Computed values

formula  space group  case  theory  result
KTlAgTaSe4  I222  on the lattice of KTlInTaSe4  DFT (r2SCAN)  average distance from each atom to its closest neighbor 2.734 Å; average Ag-site bond length (4 nearest neighbors) 3.074 Å
Zn4Ca3BaGe4  #12  -2.4% [001] uniaxial strain, lateral dimensions fixed  DFT (r2SCAN)  average distance from each atom to its closest neighbor 2.693 Å; shortest Ca–X distance (X in the first shell) 3.127 Å; maximum distance from Ca to its first-shell neighbors 3.394 Å
CdThNAs  #166  +1.5% [11-20] uniaxial strain, lateral dimensions fixed  hybrid DFT (HSE06)  average distance from each atom to its closest neighbor 2.445 Å; shortest Th–X distance (X in the first shell) 2.268 Å; maximum distance from Th to its first-shell neighbors 2.499 Å
Ag2InGaSe2Te2  C2  +3% biaxial strain in the (001) plane, other dimensions held  hybrid DFT (HSE06)  average distance from each atom to its closest neighbor 2.622 Å; shortest Se–X distance (X in the first shell) 2.478 Å; maximum distance from Se to its first-shell neighbors 2.862 Å
ZnCdS2  #160  [0001], [11-20] shear strain component = +1.5%  DFT (PBEsol)  average distance from each atom to its closest neighbor 2.385 Å; shortest S–X distance (X in the first shell) 2.310 Å; maximum distance from S to its first-shell neighbors 2.509 Å
Zn4Si  Im-3m  on the lattice of Au4Si  DFT (r2SCAN)  average distance from each atom to its closest neighbor 2.505 Å; average Zn-site bond length (2 nearest neighbors) 2.505 Å
Nb3W  Pm-3n  +1.12% shear strain between [001] and [110]  DFT (r2SCAN)  average distance from each atom to its closest neighbor 2.683 Å; shortest Nb–X distance (X in the first shell) 2.609 Å; maximum distance from Nb to its first-shell neighbors 3.208 Å
Ba2N2Br  #15  -2.4% [100] uniaxial strain, lateral dimensions fixed  DFT (r2SCAN)  average distance from each atom to its closest neighbor 2.201 Å; shortest Br–X distance (X in the first shell) 3.362 Å; maximum distance from Br to its first-shell neighbors 3.403 Å
Hg2CdSe2Te  #44  with the lattice vectors of MgHg2Se2Te  DFT (PBEsol)  average distance from each atom to its closest neighbor 2.655 Å; average Cd-site bond length (4 nearest neighbors) 2.697 Å
Cd3GeI8  #166  +1% biaxial (0001) strain at constant perpendicular cell length  r2SCAN+rVV10  average distance from each atom to its closest neighbor 3.006 Å; shortest Cd–X distance (X in the first shell) 2.999 Å; maximum distance from Cd to its first-shell neighbors 3.009 Å
Sc3Ru2Si  P4/mmm  on the lattice of Sc3Ru2Ga  DFT (r2SCAN)  average distance from each atom to its closest neighbor 2.777 Å; average Si-site bond length (14 nearest neighbors) 3.024 Å
Bi2MgSrRb2  #115  with the lattice vectors of Cs2SrMgBi2  hybrid DFT (HSE06)  average distance from each atom to its closest neighbor 3.530 Å; average Rb-site bond length (13 nearest neighbors) 4.297 Å